Relaxed structures from a DFT study of an O vacancy near the interface of amorphous Hf0.5Zr0.5O2 on amorphous SiO2

They can include metastable forms and reference structures, such as a clean host or a free molecule. Learned potentials proposed many of the starting structures, and made any amorphous part.

A reaction's end (HHf20O149Si35Zr20, charge +1), relaxed in r2SCAN:
225
Lattice="11 0 0 0 11 0 0 0 24.4819" pbc="T T T"
O 7.079 3.73 0.072
Hf 8.024 7.367 0.121
Si 8.016 2.399 0.178
Zr 3.295 10.741 0.267
O 0.795 8.664 0.471
O 1.21 3.286 0.571
O 7.052 1.286 0.934
Hf 4.321 7.574 0.935
O 9.328 2.814 1.084
Zr 10.637 4.661 1.147
O 6.234 7.99 1.212
Hf 10.795 10.267 1.247
O 1.57 0.254 1.306
O 9.077 8.749 1.35
Zr 7.289 10.117 1.459
O 8.693 5.932 1.558
O 3.985 0.861 1.919
O 3.406 9.245 1.936
O 9.101 0.17 1.97
Zr 2.244 2.11 2.099
O 0.669 5.897 2.311
O 4.229 3.341 2.504
O 3.434 6.681 2.522
Hf 5.699 1.935 2.728
O 5.877 10.799 2.94
O 7.399 3.025 2.997
O 0.228 9.08 2.963
O 0.24 1.598 3.053
Hf 9.281 1.929 3.077
O 9.82 4.148 3.229
Hf 7.882 4.992 3.224
Hf 1.679 7.629 3.298
O 7.564 9.086 3.252
Zr 9.359 8.219 3.365
O 1.723 3.575 3.457
Zr 3.754 10.453 3.564
Zr 3.941 4.999 3.679
O 5.951 5.465 3.676
O 2.56 0.999 3.99
O 8.171 0.625 4.309
Zr 0.385 4.967 4.38
O 8.351 6.626 4.397
O 10.933 7.087 4.452
O 2.767 8.753 4.57
O 5.343 1.706 4.664
O 2.184 5.992 4.68
Zr 6.747 10.024 4.845
Hf 1.12 1.957 5.038
O 9.984 2.337 5.224
O 9.233 9.082 5.303
O 4.746 10.167 5.287
O 3.918 3.907 5.419
O 7.621 4.38 5.492
O 4.459 6.323 5.643
O 6.196 8.151 5.578
O 0.305 0.131 5.765
Zr 6.503 6.166 5.75
O 1.288 3.847 5.888
Zr 9.18 0.339 5.982
O 10.16 5.247 6.099
Zr 9.805 7.248 6.236
Hf 4.153 8.374 6.195
Hf 4.472 2.194 6.382
Hf 2.756 5.179 6.642
O 2.462 1.628 6.672
Zr 9.021 3.573 6.658
O 8.04 6.762 7.137
O 8.272 1.713 7.16
O 0.437 8.001 7.191
Zr 0.836 10.022 7.318
O 2.767 9.76 7.415
O 3.147 7.044 7.526
O 4.954 0.561 7.601
O 5.898 2.95 7.67
H 8.763 9.597 7.8
O 9.543 10.178 7.857
O 3.406 3.709 8.022
O 5.084 8.771 7.979
O 10.955 3.059 8.081
O 1.252 5.497 8.103
O 5.8 5.785 8.17
Zr 6.735 1.119 8.414
Zr 1.81 2.279 8.524
O 8.723 4.213 8.6
O 0.662 0.514 8.669
Hf 1.671 7.395 8.881
Hf 7.771 6.054 9.035
Hf 4.044 10.333 9.029
Hf 5.068 4.063 9.323
Zr 10.797 4.638 9.315
O 9.764 6.5 9.344
Hf 4.898 7.378 9.414
O 3.25 1.228 9.555
O 0.427 8.958 9.607
O 3.177 8.507 9.725
O 6.089 10.485 9.707
O 8.461 1.26 9.778
O 6.937 7.647 9.86
Zr 10.068 10.914 9.919
O 3.773 5.801 10
O 5.942 2.25 10.136
O 6.821 4.7 10.322
O 1.364 3.542 10.37
O 1.081 6.293 10.59
Hf 7.94 3.026 10.738
O 9.044 9.304 10.73
O 9.825 3.721 11.028
Zr 10.414 7.707 10.992
O 3.957 3.638 11.08
Zr 7.032 9.379 11.141
O 10.881 0.876 11.332
O 3.885 10.567 11.329
O 5.095 8.292 11.366
Hf 4.138 1.659 11.466
Hf 2.584 5.081 11.543
Hf 0.277 2.666 12.016
O 8.982 6.658 12.013
Si 4.168 9.286 12.278
O 7.403 10.956 12.252
O 2.356 1.893 12.439
O 7.772 2.517 12.589
O 0.345 7.96 12.683
O 5.384 1.536 12.958
O 1.044 4.37 13.063
O 3.487 5.916 13.084
O 7.272 8.214 13.108
O 2.928 8.699 13.119
Si 6.96 1.221 13.155
Si 8.406 7.062 13.448
O 5.251 9.738 13.437
O 0.323 1.954 13.89
Si 1.841 1.438 13.951
O 1.949 10.863 14.084
Si 0.066 7.643 14.24
O 9.662 4.176 14.342
O 7.715 5.865 14.274
Si 6.157 8.677 14.258
O 9.462 7.813 14.43
Si 0.254 4.59 14.525
Si 4.316 6.044 14.463
O 5.344 7.322 14.508
Si 2.316 9.367 14.482
O 7.354 0.936 14.693
O 5.067 4.617 14.684
O 0.449 6.171 14.731
O 2.805 2.168 14.993
O 0.99 8.666 15.065
Si 8.412 4.752 15.238
O 7.014 9.408 15.415
O 3.429 9.345 15.65
O 7.224 3.801 15.829
O 3.455 6.291 15.831
O 0.724 3.915 15.909
Si 7.635 10.879 15.864
Si 5.606 3.914 16.053
O 9.197 10.954 16.318
O 4.95 2.459 16.367
Si 3.398 2.012 16.49
O 9.152 5.422 16.505
O 0.302 1.469 16.938
O 3.084 0.529 17.019
Si 3.369 9.957 17.149
O 6.844 0.293 17.201
Si 0.899 2.978 17.213
O 5.074 4.837 17.295
Si 4.185 6.207 17.288
Si 9.999 0.689 17.535
O 2.502 2.949 17.466
O 5.276 7.376 17.547
O 4.77 9.862 17.859
Si 8.917 5.727 18.067
O 2.368 9.074 18.055
O 7.578 6.545 18.244
O 9.149 1.839 18.332
Si 6.177 10.382 18.335
O 3.07 6.467 18.433
O 0.16 3.507 18.56
O 10.162 6.59 18.601
Si 6.423 7.525 18.682
O 7.016 9.035 18.669
O 10.357 10.592 18.677
O 8.709 4.363 18.897
Si 2.587 7.87 19.131
Si 9.694 3.127 19.166
O 5.979 0.266 19.649
O 1.199 7.602 19.842
Si 10.654 7.247 19.981
O 5.899 7.104 20.162
Si 9.902 10.225 20.194
O 3.634 8.355 20.286
O 9.869 8.62 20.341
O 8.438 10.796 20.557
Si 7.03 0.533 20.823
O 9.698 2.873 20.782
O 7.217 2.121 20.925
O 10.442 6.176 21.189
Si 4.722 7.552 21.184
O 10.955 10.914 21.226
Si 8.386 2.872 21.74
O 3.952 6.284 21.835
O 7.844 4.345 22.11
O 6.355 0.005 22.183
O 5.399 8.526 22.316
Si 0.458 0.321 22.696
O 1.026 1.857 22.716
Si 10.664 6.594 22.741
O 1.059 7.485 22.664
O 5.224 4.218 22.779
O 2.617 4.104 22.903
Si 3.899 5.136 22.994
O 1.753 10.262 23.032
Si 6.118 9.736 23.117
O 8.574 2.071 23.159
Si 6.712 4.64 23.241
O 9.44 7.469 23.264
Si 1.984 2.802 23.642
O 6.785 6.179 23.633
Si 1.625 8.649 23.594
O 10.779 5.355 23.798
O 7.493 9.331 23.887
O 10.446 10.996 23.886
O 3.204 8.586 23.975
O 3.095 1.801 24.283
O 3.95 5.897 24.417
O 5.262 10.259 24.417

A reaction's end (HHf20O149Si35Zr20, charge +1), relaxed in r2SCAN:
225
Lattice="11 0 0 0 11 0 0 0 24.4819" pbc="T T T"
O 7.223 3.831 0.126
Hf 8.012 7.458 0.054
Si 8.135 2.476 0.226
Zr 3.338 10.76 0.3
O 1.356 3.118 0.44
O 0.978 8.711 0.525
O 7.153 1.355 0.965
Hf 4.358 7.611 0.956
O 9.454 2.888 1.121
O 6.246 8.096 1.189
O 9.183 8.861 1.162
Hf 10.845 10.294 1.189
O 1.59 0.374 1.32
Zr 0.036 4.501 1.297
Zr 7.405 10.191 1.443
O 8.504 6.315 1.767
O 9.242 0.288 1.956
O 4.029 0.908 1.958
O 3.464 9.316 2
Zr 2.303 2.192 2.151
O 0.324 6.285 2.362
O 4.239 3.335 2.537
O 3.358 6.761 2.498
Hf 5.744 1.932 2.773
O 1.686 4.142 2.795
O 0.172 9.134 2.934
O 5.951 10.762 2.948
O 7.43 3.045 3.014
Zr 9.44 7.89 3.025
Hf 9.282 1.976 3.138
O 0.346 1.929 3.152
O 9.794 4.238 3.227
Hf 7.811 5.053 3.239
O 7.828 9.085 3.15
Hf 1.658 7.768 3.291
Zr 3.835 5.057 3.587
Zr 3.829 10.541 3.621
O 5.874 5.484 3.651
O 2.563 1.113 4.032
O 8.166 0.631 4.285
Zr 0.278 5.146 4.369
O 8.355 6.623 4.432
O 10.903 7.263 4.561
O 2.781 8.867 4.588
O 5.235 1.692 4.665
O 2.122 6.091 4.656
Zr 6.91 9.862 4.786
Hf 1.014 1.854 5.139
O 9.913 2.285 5.268
O 3.827 3.928 5.323
O 4.864 10.143 5.337
O 7.546 4.355 5.472
O 6.126 8.049 5.514
O 8.927 9.134 5.509
O 1.261 3.839 5.595
O 0.253 0.045 5.702
O 4.368 6.29 5.662
Zr 6.417 6.101 5.803
Zr 9.091 0.3 6.08
O 10.099 5.279 6.091
Zr 9.651 7.387 6.221
Hf 4.099 8.341 6.186
Hf 4.364 2.313 6.364
Zr 8.994 3.595 6.622
Hf 2.686 5.199 6.595
H 4.999 10.857 6.637
O 2.421 1.646 6.707
O 7.952 6.683 7.144
O 8.15 1.749 7.153
O 0.355 8.033 7.218
Zr 0.766 10.046 7.329
O 4.9 0.469 7.432
O 2.748 9.734 7.394
O 3.11 7.021 7.548
O 5.778 2.888 7.719
O 9.727 10.435 7.88
O 0.004 3.017 8.007
O 3.359 3.751 7.959
O 1.18 5.497 8.026
O 5.035 8.765 7.971
O 5.74 5.748 8.163
Zr 6.726 1.125 8.457
Zr 1.806 2.222 8.621
O 8.718 4.174 8.588
O 0.927 0.419 8.829
Hf 1.58 7.379 8.848
Hf 7.739 6.027 9.042
Hf 3.932 10.271 9.053
Zr 10.774 4.603 9.278
Hf 5.012 4.042 9.356
O 9.725 6.46 9.356
Hf 4.844 7.345 9.392
O 3.457 1.278 9.491
O 3.104 8.477 9.722
O 0.361 8.917 9.664
O 5.991 10.483 9.69
O 8.391 1.236 9.759
O 6.874 7.612 9.851
Zr 10.039 10.794 9.857
O 3.755 5.768 10.029
O 5.939 2.255 10.184
O 6.788 4.673 10.304
O 1.345 3.511 10.351
O 1.041 6.235 10.545
Hf 7.94 3.007 10.726
O 8.996 9.246 10.763
O 9.819 3.73 11.006
Zr 10.365 7.642 11.017
O 3.911 3.611 11.109
Zr 6.978 9.36 11.108
O 10.797 0.922 11.23
O 5.036 8.29 11.34
O 3.783 10.548 11.335
Hf 4.158 1.633 11.476
Hf 2.541 5.062 11.565
Hf 0.241 2.628 12.008
O 8.933 6.595 12.03
O 7.36 10.933 12.214
Si 4.115 9.268 12.275
O 2.333 1.851 12.412
O 7.799 2.488 12.576
O 0.362 7.834 12.683
O 5.395 1.529 12.973
Si 6.973 1.201 13.137
O 1.011 4.352 13.069
O 3.448 5.886 13.106
O 7.241 8.191 13.085
O 2.908 8.655 13.144
O 5.219 9.726 13.414
Si 8.374 7.043 13.458
Si 1.831 1.401 13.93
O 0.304 1.892 13.87
O 1.97 10.831 14.097
Si 0.057 7.595 14.248
Si 6.127 8.661 14.232
O 7.693 5.874 14.331
O 9.632 4.17 14.355
O 9.453 7.804 14.407
Si 0.228 4.56 14.536
Si 4.294 6.026 14.474
O 5.31 7.311 14.484
Si 2.309 9.332 14.509
O 7.397 0.902 14.661
O 5.061 4.607 14.693
O 0.426 6.135 14.79
O 2.792 2.142 14.971
O 0.966 8.643 15.061
Si 8.4 4.747 15.273
O 6.992 9.381 15.388
O 3.415 9.291 15.686
O 7.215 3.783 15.844
Si 7.621 10.846 15.841
O 0.693 3.835 15.894
O 3.46 6.277 15.857
Si 5.598 3.898 16.059
O 9.168 10.896 16.34
O 4.936 2.443 16.352
Si 3.391 1.982 16.467
O 9.148 5.397 16.548
O 3.105 0.495 16.998
O 0.29 1.389 16.956
O 6.776 0.284 17.134
Si 0.88 2.909 17.202
Si 3.368 9.926 17.18
O 5.076 4.813 17.311
Si 4.216 6.2 17.303
O 2.484 2.899 17.45
O 5.34 7.348 17.523
Si 9.994 0.598 17.559
O 4.752 9.832 17.937
Si 8.931 5.657 18.124
O 2.358 9.062 18.097
O 7.631 6.529 18.328
Si 6.185 10.379 18.315
O 9.165 1.735 18.399
O 0.146 3.454 18.542
O 3.126 6.479 18.465
O 7.058 9.043 18.61
O 10.2 6.443 18.714
Si 6.466 7.532 18.676
O 10.335 10.457 18.663
O 8.68 4.263 18.896
Si 9.703 3.058 19.183
Si 2.601 7.86 19.174
O 6.068 0.287 19.619
O 1.222 7.552 19.885
Si 10.695 7.141 20.075
O 5.921 7.163 20.16
Si 9.926 10.117 20.201
O 3.628 8.355 20.341
O 9.879 8.512 20.398
O 8.483 10.724 20.608
Si 7.1 0.528 20.815
O 9.775 2.863 20.806
O 7.323 2.11 20.927
Si 4.76 7.578 21.207
O 0.036 10.818 21.163
O 10.569 6.079 21.307
Si 8.465 2.873 21.767
O 4.051 6.283 21.874
O 7.915 4.35 22.116
O 6.358 0.058 22.159
O 5.436 8.574 22.318
Si 0.562 0.267 22.613
O 1.168 1.787 22.576
O 1.17 7.426 22.748
O 5.316 4.202 22.84
O 2.734 4.069 22.87
Si 10.805 6.49 22.863
Si 3.99 5.127 23.025
O 1.84 10.214 22.995
Si 6.126 9.806 23.11
O 8.649 2.107 23.203
Si 6.802 4.666 23.257
O 9.546 7.334 23.349
Si 2.147 2.696 23.517
O 6.819 6.222 23.586
Si 1.738 8.636 23.608
O 7.525 9.398 23.842
O 10.539 10.986 23.806
O 10.99 5.303 23.971
O 3.32 8.599 23.985
O 3.278 1.691 24.095
O 5.306 10.348 24.417
O 4.011 5.894 24.455

A reaction's end (HHf20O149Si35Zr20, charge +1), relaxed in r2SCAN:
225
Lattice="11 0 0 0 11 0 0 0 24.4819" pbc="T T T"
O 7.078 3.716 0.085
Hf 8.021 7.351 0.131
Si 8.024 2.391 0.191
Zr 3.293 10.749 0.256
O 0.776 8.686 0.492
O 1.204 3.29 0.575
O 7.053 1.27 0.924
Hf 4.31 7.579 0.923
O 9.324 2.799 1.115
Zr 10.625 4.652 1.171
O 6.224 7.989 1.194
O 1.583 0.254 1.319
Hf 10.793 10.293 1.288
O 9.067 8.745 1.358
Zr 7.281 10.106 1.432
O 8.691 5.911 1.565
O 3.99 0.868 1.908
O 3.41 9.253 1.928
O 9.07 0.149 2.024
Zr 2.238 2.119 2.097
O 0.634 5.912 2.337
O 4.213 3.351 2.503
O 3.423 6.693 2.514
Hf 5.683 1.943 2.721
O 5.884 10.793 2.931
O 0.222 1.576 3.043
O 7.397 3 3.012
O 0.217 9.085 2.98
Hf 9.269 1.905 3.127
Hf 7.882 4.977 3.238
O 7.521 9.032 3.231
O 9.815 4.133 3.267
Hf 1.675 7.636 3.311
Zr 9.355 8.211 3.377
O 1.681 3.568 3.461
Zr 3.732 10.461 3.551
Zr 3.949 5.019 3.681
O 5.953 5.463 3.668
O 2.563 1.021 3.978
O 8.17 0.575 4.396
Zr 0.365 5.001 4.407
O 8.354 6.621 4.393
O 10.927 7.118 4.493
O 2.759 8.771 4.568
O 5.336 1.71 4.652
O 2.186 6.005 4.673
Zr 6.761 10.015 4.777
Hf 1.141 1.998 5.033
O 4.775 10.147 5.229
O 9.992 2.308 5.256
O 9.195 9.1 5.294
O 3.912 3.911 5.401
O 7.622 4.376 5.486
O 6.213 8.154 5.548
O 4.47 6.328 5.641
O 0.339 0.153 5.719
Zr 6.518 6.176 5.756
O 1.278 3.878 5.89
Zr 9.267 0.307 6.072
O 10.144 5.28 6.129
Hf 4.167 8.386 6.2
Zr 9.808 7.299 6.295
Hf 4.487 2.211 6.387
Hf 2.771 5.19 6.646
H 7.429 10.534 6.63
O 2.484 1.654 6.659
Zr 9.019 3.576 6.664
O 8.253 1.716 7.146
O 8.034 6.754 7.141
O 0.484 8.026 7.189
Zr 0.888 10.067 7.292
O 2.851 9.769 7.359
O 5.026 0.546 7.536
O 3.173 7.047 7.535
O 5.901 2.969 7.684
O 9.787 10.329 7.796
O 3.431 3.736 8.011
O 5.127 8.771 7.967
O 10.984 3.02 8.09
O 1.265 5.505 8.09
O 5.81 5.789 8.182
Zr 6.731 1.158 8.464
Zr 1.853 2.273 8.557
O 8.742 4.204 8.598
O 0.934 0.456 8.748
Hf 1.682 7.399 8.883
Hf 7.784 6.059 9.049
Hf 4.059 10.348 8.993
Hf 5.082 4.081 9.336
Zr 10.822 4.633 9.298
O 9.784 6.501 9.312
Hf 4.906 7.39 9.411
O 3.413 1.299 9.524
O 0.438 8.937 9.628
O 3.189 8.536 9.698
O 6.095 10.503 9.694
O 8.473 1.254 9.758
Zr 10.097 10.854 9.799
O 6.942 7.644 9.868
O 3.782 5.814 10.01
O 6 2.267 10.132
O 6.85 4.699 10.325
O 1.4 3.543 10.358
O 1.087 6.279 10.578
Hf 7.992 3.025 10.73
O 9.066 9.311 10.729
O 9.86 3.751 11.019
Zr 10.416 7.697 10.986
O 3.988 3.65 11.098
Zr 7.056 9.387 11.122
O 10.892 0.92 11.197
O 3.878 10.586 11.324
O 5.101 8.319 11.354
Hf 4.163 1.667 11.477
Hf 2.589 5.079 11.549
Hf 0.289 2.64 11.988
O 8.961 6.655 11.986
Si 4.17 9.304 12.269
O 7.399 10.948 12.252
O 2.371 1.885 12.428
O 7.832 2.502 12.579
O 0.362 7.909 12.673
O 5.424 1.563 12.957
O 1.051 4.359 13.064
O 3.486 5.923 13.088
O 7.268 8.219 13.094
O 2.931 8.698 13.104
Si 6.995 1.226 13.153
Si 8.398 7.058 13.427
O 5.24 9.749 13.443
Si 1.846 1.429 13.937
O 0.32 1.916 13.856
O 1.98 10.86 14.085
Si 0.069 7.623 14.231
Si 6.155 8.683 14.246
O 9.66 4.177 14.341
O 7.712 5.862 14.26
O 9.464 7.801 14.404
Si 0.255 4.58 14.519
Si 4.319 6.049 14.462
O 5.347 7.325 14.503
Si 2.321 9.355 14.472
O 7.388 0.936 14.69
O 5.068 4.621 14.682
O 0.452 6.159 14.747
O 2.795 2.177 14.983
O 0.985 8.665 15.043
Si 8.41 4.756 15.231
O 7.017 9.405 15.406
O 3.423 9.317 15.651
O 7.223 3.803 15.823
O 3.459 6.293 15.832
O 0.712 3.889 15.901
Si 7.637 10.873 15.861
Si 5.605 3.914 16.048
O 9.192 10.93 16.341
O 4.944 2.459 16.357
Si 3.393 2.009 16.477
O 9.141 5.434 16.501
O 0.296 1.45 16.946
O 3.085 0.519 16.991
Si 3.361 9.948 17.142
O 6.824 0.294 17.182
Si 0.892 2.962 17.21
O 5.075 4.834 17.294
Si 4.19 6.207 17.287
O 2.496 2.934 17.462
O 5.286 7.372 17.544
Si 9.996 0.672 17.55
O 4.757 9.856 17.866
Si 8.919 5.724 18.068
O 2.358 9.075 18.058
O 9.143 1.823 18.343
O 7.592 6.556 18.265
Si 6.166 10.387 18.325
O 3.076 6.471 18.434
O 0.153 3.495 18.557
O 10.172 6.569 18.611
Si 6.427 7.532 18.683
O 7.012 9.045 18.664
O 10.359 10.583 18.699
O 8.702 4.353 18.885
Si 2.584 7.87 19.132
Si 9.687 3.119 19.165
O 5.974 0.28 19.636
O 1.201 7.595 19.852
Si 10.657 7.232 19.991
O 5.899 7.113 20.163
Si 9.889 10.21 20.208
O 3.629 8.355 20.29
O 9.866 8.604 20.351
O 8.419 10.774 20.559
Si 7.019 0.525 20.82
O 9.691 2.876 20.783
O 7.215 2.109 20.943
O 10.45 6.163 21.203
Si 4.715 7.545 21.182
O 10.919 10.907 21.258
Si 8.385 2.868 21.748
O 3.95 6.268 21.822
O 7.831 4.337 22.12
O 6.331 10.987 22.17
O 5.385 8.505 22.331
Si 0.43 0.329 22.72
O 1.001 1.864 22.724
O 1.043 7.487 22.689
O 5.212 4.207 22.799
Si 10.656 6.584 22.756
O 2.602 4.104 22.898
Si 3.888 5.132 22.99
O 1.727 10.272 23.047
Si 6.111 9.722 23.112
O 8.588 2.075 23.171
Si 6.703 4.626 23.255
O 9.424 7.457 23.266
Si 1.969 2.807 23.64
Si 1.601 8.661 23.612
O 6.776 6.165 23.651
O 10.769 5.352 23.822
O 10.432 0.018 23.928
O 7.492 9.323 23.876
O 3.185 8.598 23.976
O 3.083 1.803 24.273
O 3.929 5.904 24.408
O 5.262 10.251 24.416

A reaction's end (HHf20O149Si35Zr20, charge +1), relaxed in r2SCAN:
225
Lattice="11 0 0 0 11 0 0 0 24.4819" pbc="T T T"
O 7.266 3.85 0.131
Hf 8.027 7.456 0.092
Si 8.163 2.487 0.226
Zr 3.36 10.775 0.262
O 1.471 3.112 0.441
O 0.969 8.704 0.515
Hf 4.349 7.582 0.937
O 7.179 1.37 0.965
O 9.497 2.883 1.112
O 6.229 8.079 1.161
O 9.165 8.891 1.197
Hf 10.858 10.298 1.184
O 1.615 0.379 1.306
Zr 0.1 4.48 1.26
Zr 7.381 10.213 1.416
O 8.522 6.358 1.822
O 4.026 0.919 1.936
O 9.258 0.291 1.965
O 3.428 9.264 1.974
Zr 2.323 2.18 2.204
O 0.434 6.222 2.308
O 3.403 6.718 2.506
O 4.266 3.319 2.603
Hf 5.774 1.933 2.828
O 1.702 4.093 2.834
O 0.181 9.135 2.928
O 5.915 10.798 2.925
O 7.46 3.061 3.002
Hf 9.298 1.978 3.123
Zr 9.386 8.009 3.109
O 7.707 9.089 3.123
O 0.365 1.881 3.174
O 9.825 4.222 3.231
Hf 1.667 7.745 3.247
Hf 7.864 5.062 3.255
Zr 3.788 10.48 3.576
Zr 3.89 5.052 3.657
O 5.926 5.464 3.705
O 2.632 1.131 4.084
O 8.124 0.656 4.248
Zr 0.345 5.122 4.32
O 8.345 6.625 4.474
O 10.918 7.213 4.509
O 2.752 8.827 4.575
O 2.155 6.064 4.666
O 5.432 1.764 4.769
Zr 6.821 9.884 4.768
Hf 1.027 1.82 5.159
O 9.919 2.216 5.304
O 9.048 9.091 5.295
O 4.805 10.138 5.257
O 3.821 3.884 5.38
O 7.626 4.347 5.518
O 1.242 3.808 5.612
O 6.15 8.068 5.573
O 4.396 6.283 5.653
O 0.282 10.975 5.666
Zr 6.446 6.102 5.808
Zr 9.124 0.173 5.967
H 7.261 1.899 6.111
O 10.143 5.295 6.079
Zr 9.68 7.365 6.196
Hf 4.119 8.377 6.183
Hf 4.354 2.193 6.402
Zr 9.136 3.646 6.63
Hf 2.699 5.178 6.606
O 2.367 1.599 6.754
O 7.863 1.742 6.87
O 7.99 6.707 7.156
O 0.348 8.028 7.202
Zr 0.763 10.043 7.347
O 2.725 9.711 7.398
O 3.112 7.013 7.533
O 4.881 0.508 7.561
O 5.738 2.93 7.718
O 9.662 10.456 7.816
O 10.954 3.044 8.016
O 3.309 3.723 8.006
O 1.174 5.494 8.042
O 5.031 8.76 7.984
O 5.739 5.758 8.166
Zr 6.556 1.1 8.51
Zr 1.776 2.235 8.644
O 8.706 4.172 8.572
O 0.836 0.443 8.822
Hf 1.59 7.385 8.835
Hf 7.724 6.032 9.041
Hf 3.93 10.294 9.017
Hf 4.983 4.053 9.35
Zr 10.769 4.635 9.316
O 9.705 6.457 9.391
Hf 4.83 7.354 9.4
O 3.346 1.27 9.562
O 8.386 1.292 9.61
O 0.342 8.935 9.616
O 3.097 8.474 9.721
O 5.964 10.47 9.743
Zr 9.978 10.83 9.818
O 6.866 7.609 9.866
O 3.738 5.764 10.021
O 5.903 2.239 10.176
O 6.78 4.66 10.296
O 1.313 3.522 10.376
O 1.034 6.26 10.554
Hf 7.939 3.01 10.68
O 8.977 9.258 10.73
O 9.793 3.752 11.014
Zr 10.369 7.682 11.012
O 3.895 3.611 11.123
Zr 6.964 9.337 11.144
O 10.695 0.947 11.224
O 5.02 8.268 11.358
O 3.765 10.542 11.351
Hf 4.103 1.627 11.502
Hf 2.53 5.064 11.566
Hf 0.199 2.629 12.027
O 8.961 6.626 12.055
O 7.389 10.949 12.181
Si 4.108 9.264 12.28
O 2.282 1.843 12.427
O 7.79 2.494 12.535
O 0.343 7.921 12.69
O 5.393 1.52 12.958
Si 6.975 1.206 13.108
O 0.999 4.349 13.067
O 3.433 5.896 13.104
O 7.247 8.199 13.101
O 2.917 8.658 13.175
O 5.237 9.731 13.395
Si 8.389 7.062 13.479
O 0.264 1.885 13.885
Si 1.791 1.398 13.95
O 1.943 10.829 14.115
Si 6.124 8.668 14.24
O 9.623 4.174 14.346
O 7.7 5.894 14.346
Si 0.054 7.631 14.25
O 9.453 7.835 14.436
Si 0.216 4.578 14.526
Si 4.282 6.039 14.469
O 5.302 7.321 14.482
Si 2.313 9.339 14.533
O 7.402 0.907 14.632
O 5.051 4.621 14.686
O 0.414 6.155 14.752
O 2.764 2.144 14.977
O 0.98 8.638 15.094
Si 8.397 4.751 15.274
O 6.983 9.394 15.393
O 3.428 9.321 15.702
O 7.205 3.792 15.838
Si 7.61 10.867 15.83
O 0.689 3.863 15.886
O 3.447 6.292 15.851
Si 5.587 3.915 16.054
O 4.917 2.465 16.347
O 9.153 10.918 16.34
Si 3.373 2.001 16.472
O 9.161 5.379 16.55
O 0.276 1.417 16.949
O 3.093 0.517 17.017
O 6.751 0.313 17.111
Si 0.866 2.937 17.196
Si 3.365 9.95 17.199
O 5.074 4.838 17.303
Si 4.208 6.222 17.295
O 2.468 2.925 17.45
O 5.323 7.38 17.508
Si 9.982 0.624 17.555
O 4.742 9.862 17.966
Si 8.922 5.672 18.118
O 2.353 9.076 18.105
O 7.621 6.555 18.271
Si 6.185 10.411 18.307
O 9.149 1.762 18.389
O 0.125 3.486 18.53
O 3.12 6.492 18.46
Si 6.466 7.562 18.646
O 7.062 9.072 18.582
O 10.184 6.465 18.712
O 10.332 10.485 18.658
O 8.661 4.29 18.909
Si 9.687 3.082 19.178
Si 2.597 7.87 19.177
O 6.083 0.32 19.61
O 1.215 7.561 19.882
O 5.936 7.191 20.134
Si 10.687 7.158 20.072
Si 9.925 10.137 20.195
O 3.627 8.355 20.344
O 9.874 8.532 20.391
O 8.486 10.744 20.605
Si 7.102 0.544 20.819
O 9.776 2.871 20.796
O 7.321 2.125 20.947
Si 4.773 7.579 21.192
O 0.035 10.831 21.159
O 10.553 6.098 21.303
Si 8.476 2.885 21.769
O 4.085 6.264 21.839
O 7.94 4.366 22.119
O 6.36 0.047 22.152
O 5.444 8.566 22.314
Si 0.554 0.272 22.613
O 1.142 1.798 22.584
O 1.18 7.42 22.741
O 2.765 4.046 22.819
O 5.348 4.199 22.845
Si 10.82 6.481 22.862
Si 4.01 5.113 22.994
O 1.828 10.214 22.988
Si 6.142 9.793 23.105
O 8.67 2.116 23.201
Si 6.829 4.679 23.262
O 9.573 7.311 23.401
Si 2.191 2.674 23.479
O 6.839 6.232 23.594
Si 1.739 8.637 23.601
O 7.543 9.389 23.835
O 10.531 10.983 23.806
O 3.332 1.625 23.942
O 0.029 5.263 23.933
O 3.324 8.605 23.966
O 3.993 5.881 24.42
O 5.34 10.342 24.426
